Computed values

Q: What does DFT-PBEsol give for VNiSi [F-43m]?
A: The formation energy is -0.4 eV per atom.

Q: What does DFT (LDA) give for CrTiC2 [R-3m] (remark: doubtful: it includes the strain energy of another functional's geometry)?
A: The formation energy is -0.4 eV per atom.

Task: estimate the rev-vdW-DF2 result for a nanosheet of GeSb2SeTe3 [R3m] (number of layers: 1) (remark: doubtful).
Answer: ionization energy 4.7 eV

Q: What does DFT-PBEsol give for a neutral phosphorus monovacancy in MnP2O6 [P-31m] (27 atoms per supercell)?
A: The mean outward shift of the defect site's first shell of neighbours is 0.146 Å and the largest shift of a host atom is 0.445 Å.

Task: estimate the rev-vdW-DF2 result for bismuth substituting for sulfur (site 4 of 5) in Hf3S5Se [P3m1] (20% Bi doping).
Answer: computed gap between filled and empty levels 0.000 eV

Q: What does DFT-PBEsol give for CaBaHfZrO6 [Pm]?
A: The volume is 14 Å³ per atom.

Task: estimate the AM05 result for Pb3Se2Te(010) [C2/c] (13.2 Å thick).
Answer: electron affinity 3.8 eV

Q: What does MACE-MPA-0 (machine-learned potential) give for ScNa3Cl6(010) [P21/c] (10.8 Å thick)?
A: The surface energy is 0.3 J/m².

Q: What does DFT-PBEsol give for InNaSe2(11-20) [R-3m] (4.0 Å thick)?
A: The ionization energy is 5.6 eV.

Q: What does LAK give for tin substituting for bismuth in a sheet of BiSbS3 (substitution level 1/4) (remark: doubtful: it includes the strain energy of another functional's geometry)?
A: The substitution energy is 0.5 eV.

Task: estimate the DFT (r2SCAN) result for a neutral bromine monovacancy (site 4 of 4) in ordered Hf0.5Zr0.5Br4 [P2] (30 atoms per supercell).
Answer: net spin moment of the cell 1 μB and largest spin moment on one atom 0.286 μB

Task: estimate the DFT-PBE result for lithium substituting for sodium in V2NaO4 [P2/m] (substitution level 1/4).
Answer: net spin moment of the cell 12 μB and largest spin moment on one atom 1.142 μB

Q: What does GFN1-xTB (tight binding) give for ordered CuBr0.5Cl0.5 [P-4m2]?
A: The volume is 23 Å³ per atom.

Q: What does DFT-PBE give for WNb [Cmme]?
A: The lattice constant a is 3.230 Å, the lattice constant b is 4.575 Å, the lattice constant c is 9.215 Å, the density is 13.50 g/cm³, the mean distance to the nearest neighbour is 2.760 Å and the shortest distance between two atoms is 2.719 Å.

Q: What does PW91 give for a neutral Sn vacancy in rutile SnO2 [P42/mnm] (24-atom cell, O-rich)?
A: The formation energy is 6.2 eV.

Q: What does DFT-PBEsol give for niobium substituting for hafnium in HfTi2CN2 [P3m1] (substitution level 1/4)?
A: The substitution energy is 1.0 eV.

Q: What does DFT-PBEsol give for ZrBaGe2(100) [Pmn21] (3.9 Å thick)?
A: The electron affinity is 2.1 eV.

Task: estimate the PET-OMat-S (machine-learned potential) result for the (0001) surface of W4Mo [R-3m] (13.7 Å film).
Answer: surface energy 3.6 J/m²

Task: estimate the HSEsol result for the (110) surface of zinc-blende InP [F-43m] (12.6 Å film).
Answer: computed smallest direct gap 1.673 eV
In the lab, bulk InP (zinc blende, F-43m) shows a band gap of 1.34 eV (300 K).

Q: What does PET-MAD-S 1.6+D3(BJ) (machine-learned potential) give for Bi4Sb4Se6Te5S [Pm]?
A: The bulk modulus is 32 GPa.

Q: What does PBE+D3(BJ) give for ordered KI0.5Cl0.5 [P4/mmm]?
A: The energy of mixing from KI and KCl in the Fm-3m structure is 53.60 meV/atom.

Q: What does DFT-PBE give for SiGe3C4 [P-43m]?
A: The highest zone-centre vibration of the computed cell is 758.7 cm⁻¹ and the energy of mixing from SiC and GeC in the F-43m structure is 6.031 meV/atom.

Q: What does RPBE give for L11 CuNi(10-10) (5.0 Å thick)?
A: The density of states within about 0.2 eV of the Fermi level is 1.035 states/eV per atom, the spin polarisation near the Fermi level is -53.38 % and the largest spin moment on one atom is 0.602 μB.

Q: What does DFT-PBE give for Th2S3-type Ti2O3 [Pnma]?
A: The formation energy is -2.9 eV per atom.
As measured, Ti2O3 (β, R-3c) has a formation enthalpy of -1520.9 kJ/mol (298 K).

Q: What does DFT-PBEsol give for In substituting for Zn (site 1 of 2) in 4H-ZnS [P63mc] (6.25% In) (remark: doubtful: the moment doesn't fit the electron count, so bands are partly filled on this k-mesh)?
A: The net spin moment of the cell is 0.669 μB and the largest spin moment on one atom is 0.166 μB.

Task: estimate the DFT-PBEsol result for Pt2HfCa(010) [Amm2] (6.8 Å thick) (remark: doubtful: it includes the strain energy of another functional's geometry).
Answer: surface energy 1.5 J/m²

Q: What does DFT-PBEsol give for the (111) surface of simple cubic Ge [Pm-3m] (6.2 Å film)?
A: The surface energy is 1.0 J/m².
Experiment gives Ge (Fd-3m) a surface energy of 1.1 J/m² ((111) face, fracture energy, fracture experiments).

Q: What does DFT-PBEsol give for a neutral Mn vacancy in MnAl2O4 spinel [Fd-3m] (28-atom cell) (remark: doubtful: the moment doesn't fit the electron count, so bands are partly filled on this k-mesh)?
A: The net spin moment of the cell is 5.248 μB and the largest spin moment on one atom is 4.068 μB.

Task: estimate the rSCAN result for ordered Ba0.5Sr0.5ZrO3 [Cmcm].
Answer: electron effective mass 0.60 electron masses

Task: estimate the DFT (LDA) result for antimony substituting for tin (site 2 of 2) in ordered Sn0.75Ge0.25O2 [Immm] (substitution level 1/6).
Answer: substitution energy 1.6 eV

Q: What does DFT (r2SCAN) give for tantalum substituting for zirconium in ZrTe2 [P-3m1] (biaxial ε∥ = +1.5% on (0001), 11.1% Ta)?
A: The density of states within about 0.4 eV of the Fermi level is 0.302 states/eV per atom.

Q: What does DFT (LDA) give for the (001) surface of TiO2(B) [C2/m] (12.4 Å film)?
A: The mean distance to the nearest neighbour is 1.836 Å, the distance between the film's outermost nuclei is 10.77 Å and the shortest distance between two atoms is 1.762 Å.